formula  symmetry  case  method  result
AlB2-type ScZn₂  -  -  DFT-PBEsol  lattice constant a 4.291 Å; length of lattice vector c 3.136 Å; density ρ 5.837 g/cm³; average nearest-neighbor distance 2.629 Å
Rb₂CaCl₂I₂  I4/mmm  +2% biaxial strain in the (001) plane  DFT-r2SCAN  lattice constant a 5.486 Å; length of lattice vector c 18.43 Å; density ρ 3.207 g/cm³; average nearest-neighbor distance 3.106 Å; shortest center-to-vertex distance in the Ca coordination polyhedron 2.743 Å; d_max from Ca to its first coordination shell 2.743 Å